Computed values

## Co2NiCu2 (I4mm)
DFT (PBEsol) results
remark: without LO-TO splitting
highest optical phonon frequency at Γ: 291 1/cm

## V2GeO6 (C2/m)
MACE-MPA-0 (machine-learned potential) results
remark: without LO-TO splitting
highest optical phonon frequency at Γ: 695 1/cm